Compound, Case, Functional, Unpaired-spin count for q = +3, Unpaired-spin count for q = +1, Unpaired-spin count for q = -3
orthorhombic PbZrO₃, potassium-on-zirconium substitution (K(Zr)), r2SCAN meta-GGA, 0.0, 0.0, 0.0